Simulation summary

r2SCAN+D4 run on Ga2STe2 (space group Imm2), at p = 4 GPa finished: theoretical Eg = 1.35 eV